Computed values

Crystal & Symmetry & Case & Method & Result \\
\hline
intermetallic Co3Pd2Ni3 & Pm, #6 & - & MACE-MPA-0 (machine-learned potential) & frequency of the lowest Γ-point optical mode (negative values denote imaginary frequencies) 78.84 cm⁻¹ \\
GeBi2Te4 & R-3m, #166 & - & rVV10 & frequency of the lowest Γ-point optical mode (negative values denote imaginary frequencies) 14.87 cm⁻¹ \\
intermetallic LaCu2 & P6/mmm, #191 & - & LDA & frequency of the lowest Γ-point optical mode (negative values denote imaginary frequencies) 116.4 cm⁻¹ \\
PbSiS4 & P-4m2, #115 & - & r²SCAN+rVV10 & frequency of the lowest Γ-point optical mode (negative values denote imaginary frequencies) 30.02 cm⁻¹ \\
β-Sn3N4 & - & - & PET-OMAD-S+D3(BJ) (machine-learned potential) & frequency of the lowest Γ-point optical mode (negative values denote imaginary frequencies) -271.2 cm⁻¹ \\
ordered Si0.5Ge2.5Sb4 & Pm, #6 & - & PET-MAD-S 1.6 (machine-learned potential) & frequency of the lowest Γ-point optical mode (negative values denote imaginary frequencies) -38.22 cm⁻¹ \\
TiMoN2 & P-6m2 & - & PET-OMat-S (machine-learned potential) & frequency of the lowest Γ-point optical mode (negative values denote imaginary frequencies) 205.5 cm⁻¹ \\
AlLiPI & R3m, #160 & - & PET-OMAD-S (machine-learned potential) & frequency of the lowest Γ-point optical mode (negative values denote imaginary frequencies) 68.02 cm⁻¹ \\
intermetallic Pt2Rh & P-3m1, #164 & - & SevenNet-l3i5 (machine-learned potential) & frequency of the lowest Γ-point optical mode (negative values denote imaginary frequencies) 52.17 cm⁻¹ \\
2H-WSe2 & P63/mmc & +3% biaxial strain in the (0001) plane & PBE+D3(BJ) & frequency of the lowest Γ-point optical mode (negative values denote imaginary frequencies) 24.40 cm⁻¹ \\
intermetallic Li2AgBi & Cmcm, #63 & - & PBEsol+D3 & frequency of the lowest Γ-point optical mode (negative values denote imaginary frequencies) 20.48 cm⁻¹ \\
Sn5C3 (tin carbide) & P-43m, #215 & - & GGA-PBEsol & frequency of the lowest Γ-point optical mode (negative values denote imaginary frequencies) 69.96 cm⁻¹ \\
Sb2Te3 & - & atomically thin sheet, biaxial strain ε_∥ = +3% & GGA-PBEsol & frequency of the lowest Γ-point optical mode (negative values denote imaginary frequencies) 47.32 cm⁻¹ \\
CoNa5SO2 & P4/mmm, #123 & - & MACE-MPA-0 (machine-learned potential) & frequency of the lowest Γ-point optical mode (negative values denote imaginary frequencies) 75.84 cm⁻¹ \\
HfSnGe2O8 & Cmm2 & +2.25% biaxial strain in the (001) plane, other dimensions held & GGA-PBEsol & frequency of the lowest Γ-point optical mode (negative values denote imaginary frequencies) 102.0 cm⁻¹; ⟨ε_∞⟩ 4.780; long-wavelength refractive index n_∞ averaged over polarisation directions 2.186 \\
SrBa2SO6 & Fm-3m, #225 & - & GGA-PBEsol & frequency of the lowest Γ-point optical mode (negative values denote imaginary frequencies) 113.6 cm⁻¹; ⟨ε_∞⟩ 4.194; long-wavelength refractive index n_∞ averaged over polarisation directions 2.048; Δn (n_e − n_o) 0.000 \\
Ge5Si & P3m1, #156 & (11-20) plane strained biaxially by +2.25% & GGA-PBEsol & frequency of the lowest Γ-point optical mode (negative values denote imaginary frequencies) 54.67 cm⁻¹ \\
WMo2C3 (tungsten molybdenum carbide) & P-6m2, #187 & - & r²SCAN & frequency of the lowest Γ-point optical mode (negative values denote imaginary frequencies) 167.3 cm⁻¹ \\
Ba2SnPbO6 (barium tin lead oxide) & Fm-3m, #225 & (001) plane strained biaxially by +2% & r²SCAN & frequency of the lowest Γ-point optical mode (negative values denote imaginary frequencies) -114.8 cm⁻¹ \\
Pb2RuSnO6 (lead ruthenium tin oxide) & P4/mmm, #123 & - & MACE-MPA-0 (machine-learned potential) & frequency of the lowest Γ-point optical mode (negative values denote imaginary frequencies) -88.23 cm⁻¹ \\
SrBaRu2O6 & I-42m & - & SevenNet-l3i5 (machine-learned potential) & frequency of the lowest Γ-point optical mode (negative values denote imaginary frequencies) -26.31 cm⁻¹ \\
fluorite-type LaH2 & Fm-3m, #225 & +1.5% strain applied along the [001] axis & GGA-PBEsol & frequency of the lowest Γ-point optical mode (negative values denote imaginary frequencies) 833.1 cm⁻¹ \\
HfTaTi2Si4 (hafnium tantalum titanium silicide) & Pmm2, #25 & - & MACE-MPA-0 (machine-learned potential) & frequency of the lowest Γ-point optical mode (negative values denote imaginary frequencies) 44.54 cm⁻¹ \\
MoPbS4 & Cmmm & - & PET-OMAD-S (machine-learned potential) & frequency of the lowest Γ-point optical mode (negative values denote imaginary frequencies) -97.23 cm⁻¹ \\
α-Mg3Sb2 & - & - & PET-MAD-S 1.6 (machine-learned potential) & frequency of the lowest Γ-point optical mode (negative values denote imaginary frequencies) 78.12 cm⁻¹ \\
AlCu2InO4 & P-3m1 & - & GGA-PBEsol & frequency of the lowest Γ-point optical mode (negative values denote imaginary frequencies) 48.83 cm⁻¹ \\
ScTiGa2O6 & R3 & - & SevenNet-l3i5 (machine-learned potential) & frequency of the lowest Γ-point optical mode (negative values denote imaginary frequencies) 128.0 cm⁻¹ \\
KInF4 (potassium indium fluoride) & I-4m2, #119 & - & PET-MAD-S 1.6+D3(BJ) (machine-learned potential) & frequency of the lowest Γ-point optical mode (negative values denote imaginary frequencies) -145.7 cm⁻¹ \\
SiSe2 & P3121, #152 & +1% (0001) biaxial strain, out-of-plane dimension fixed & PET-OMat-S+D3(BJ) (machine-learned potential) & frequency of the lowest Γ-point optical mode (negative values denote imaginary frequencies) 39.04 cm⁻¹ \\
Co2Ti2GeSi & P-6, #174 & - & PET-OMat-S (machine-learned potential) & frequency of the lowest Γ-point optical mode (negative values denote imaginary frequencies) 53.96 cm⁻¹ \\
KLaHf2O6 (potassium lanthanum hafnium oxide) & I-42m, #121 & -1.5% strain applied along the [001] axis & GGA-PBEsol & frequency of the lowest Γ-point optical mode (negative values denote imaginary frequencies) -107.4 cm⁻¹ \\
HfVO4 (hafnium vanadium oxide) & I41md, #109 & - & MACE-MPA-0 (machine-learned potential) & frequency of the lowest Γ-point optical mode (negative values denote imaginary frequencies) 89.53 cm⁻¹ \\